{"formula": "Ba2TiVO6", "sg": "P4/mmm", "xc": "SevenNet-l3i5 (machine-learned potential)", "lowest optical phonon at the zone centre (negative if imaginary) [cm⁻¹]": -238.8}
{"formula": "CaMnF4", "sg": "I4/mcm", "case": "biaxially strained by -2.4% in the (001) plane", "xc": "SevenNet-l3i5 (machine-learned potential)", "lowest optical phonon at the zone centre (negative if imaginary) [cm⁻¹]": -79.22}
{"formula": "Sc3AlN4", "sg": "Cmmm", "case": "+2% uniaxial strain along [001]", "xc": "DFT-PBEsol", "lowest optical phonon at the zone centre (negative if imaginary) [cm⁻¹]": 177.5}
{"formula": "Cd2Au", "sg": "I4/mcm", "xc": "MACE-MPA-0 (machine-learned potential)", "lowest optical phonon at the zone centre (negative if imaginary) [cm⁻¹]": 37.43}
{"formula": "Fe2STe", "sg": "P-6m2", "xc": "SevenNet-l3i5 (machine-learned potential)", "remark": "doubtful: it relaxed to a cell whose proportions differ from the given one's by over 8%", "lowest optical phonon at the zone centre (negative if imaginary) [cm⁻¹]": -92.07}
{"formula": "SiSn", "sg": "P-3m1", "xc": "DFT-PBEsol", "lowest optical phonon at the zone centre (negative if imaginary) [cm⁻¹]": 42.93}
{"formula": "tantalum(IV) selenide (TaSe2)", "case": "sheet, in-plane uniaxial ε = -2%, ⊥ shortest lattice translation", "xc": "DFT-PBE", "lowest optical phonon at the zone centre (negative if imaginary) [cm⁻¹]": 132.0}
{"formula": "W3SeO12", "sg": "Pmmm", "xc": "MACE-MPA-0 (machine-learned potential)", "lowest optical phonon at the zone centre (negative if imaginary) [cm⁻¹]": -314.6}
{"formula": "ordered Mg0.25Cd0.25Zn0.5O", "sg": "Pm", "xc": "MACE-MPA-0 (machine-learned potential)", "lowest optical phonon at the zone centre (negative if imaginary) [cm⁻¹]": 66.24}
{"formula": "monoclinic nickel(II) tungstate", "case": "uniaxially strained by +3% along [100]", "xc": "DFT-r2SCAN", "remark": "not the ground state", "lowest optical phonon at the zone centre (negative if imaginary) [cm⁻¹]": 94.50}
{"formula": "anti-CdI2-type Ti2O", "sg": "P-3m1", "case": "-4.5% biaxial strain in the (0001) plane", "xc": "GFN1-xTB (tight binding)", "lowest optical phonon at the zone centre (negative if imaginary) [cm⁻¹]": 150.5}
{"formula": "ScCu2InO4", "sg": "P2/m", "xc": "DFT-PBE", "lowest optical phonon at the zone centre (negative if imaginary) [cm⁻¹]": 44.83, "mean electronic relative permittivity": 5.604}
{"formula": "ordered AlP0.5As0.5", "sg": "P3m1", "case": "uniaxially strained by +1.5% along [11-20]", "xc": "DFT (LDA)", "lowest optical phonon at the zone centre (negative if imaginary) [cm⁻¹]": 48.77, "mean electronic relative permittivity": 8.890, "long-wavelength refractive index (mean over directions)": 2.982}
{"formula": "Fe2Co2Ni3", "sg": "I4mm", "xc": "EAM (force field)", "lowest optical phonon at the zone centre (negative if imaginary) [cm⁻¹]": 91.20}
{"formula": "CuAlTe2", "sg": "P3m1", "xc": "DFT (LDA)", "lowest optical phonon at the zone centre (negative if imaginary) [cm⁻¹]": 31.58}
{"formula": "ordered CsI0.75Br0.25", "sg": "Im-3m", "case": "external pressure of 3 GPa", "xc": "DFT-PBE", "lowest optical phonon at the zone centre (negative if imaginary) [cm⁻¹]": 34.51, "mean electronic relative permittivity": 3.559, "long-wavelength refractive index (mean over directions)": 1.887, "birefringence (extraordinary less ordinary index)": 0.000}
{"formula": "Heusler TiFe2Sn", "sg": "Fm-3m", "case": "-0.5% biaxial strain in the (001) plane", "xc": "DFT-PBEsol", "lowest optical phonon at the zone centre (negative if imaginary) [cm⁻¹]": 233.5}
{"formula": "WSTe", "sg": "P-6m2", "case": "biaxially strained by -1.2% in the (0001) plane", "xc": "PBE+D3(BJ)", "lowest optical phonon at the zone centre (negative if imaginary) [cm⁻¹]": 29.93}
{"formula": "ZrTaSi2", "sg": "Pmmm", "xc": "PET-OMAD-S (machine-learned potential)", "lowest optical phonon at the zone centre (negative if imaginary) [cm⁻¹]": -97.57}
{"formula": "MoSeTe", "sg": "P-3m1", "case": "biaxially strained by +2% in the (0001) plane", "xc": "PBE+D3(BJ)", "lowest optical phonon at the zone centre (negative if imaginary) [cm⁻¹]": 29.45}
{"formula": "TiMoN2", "sg": "P6_3/mmc", "case": "biaxially strained by -1% in the (0001) plane", "xc": "DFT-PBE", "lowest optical phonon at the zone centre (negative if imaginary) [cm⁻¹]": 129.7}
{"formula": "Hf2GeO6", "sg": "Immm", "xc": "SevenNet-l3i5 (machine-learned potential)", "lowest optical phonon at the zone centre (negative if imaginary) [cm⁻¹]": -240.2}
{"formula": "Cd3ZnTe4", "sg": "P3m1", "xc": "Stillinger-Weber (force field)", "lowest optical phonon at the zone centre (negative if imaginary) [cm⁻¹]": 34.41}
{"formula": "tungsten monophosphide (WP)", "sg": "P-6m2", "case": "+3% equibiaxial strain in (0001), other strain components zero", "xc": "DFT-PBE", "lowest optical phonon at the zone centre (negative if imaginary) [cm⁻¹]": 344.4}
{"formula": "Au5Ga", "sg": "R32", "xc": "MACE-MPA-0 (machine-learned potential)", "lowest optical phonon at the zone centre (negative if imaginary) [cm⁻¹]": 14.15}
{"formula": "cubic rhenium(VI) oxide", "case": "biaxially strained by +0.5% in the (110) plane", "xc": "PET-OMat-S (machine-learned potential)", "lowest optical phonon at the zone centre (negative if imaginary) [cm⁻¹]": 337.3}
{"formula": "InGaPAs", "sg": "R3m", "xc": "GFN1-xTB (tight binding)", "lowest optical phonon at the zone centre (negative if imaginary) [cm⁻¹]": 36.01}
{"formula": "TaSnS2Te2", "sg": "Imm2", "xc": "SevenNet-l3i5 (machine-learned potential)", "remark": "doubtful: it relaxed to a cell whose proportions differ from the given one's by over 8%", "lowest optical phonon at the zone centre (negative if imaginary) [cm⁻¹]": 21.97}
{"formula": "SnAl2HfO6", "sg": "P4/mmm", "xc": "DFT-PBE", "lowest optical phonon at the zone centre (negative if imaginary) [cm⁻¹]": -217.6}
{"formula": "inverse Heusler Mn2CoAl", "xc": "MACE-MPA-0 (machine-learned potential)", "lowest optical phonon at the zone centre (negative if imaginary) [cm⁻¹]": 165.2}
{"formula": "MoSSe", "sg": "P-3m1", "case": "biaxially strained by -4.5% in the (0001) plane", "xc": "rev-vdW-DF2", "lowest optical phonon at the zone centre (negative if imaginary) [cm⁻¹]": 24.97}
{"formula": "Ta2ZnSn", "sg": "Pmmm", "case": "+1.6% biaxial strain in the (001) plane, other dimensions held", "xc": "DFT-PBE", "lowest optical phonon at the zone centre (negative if imaginary) [cm⁻¹]": -55.52}